Calculated properties

Cd₃ZnHg₂O₆ (C2/m); r2SCAN meta-GGA; Hg–neighbour distance averaged over the 2 closest atoms 2.038 Å; Zn–neighbour distance averaged over the 2 closest atoms 1.826 Å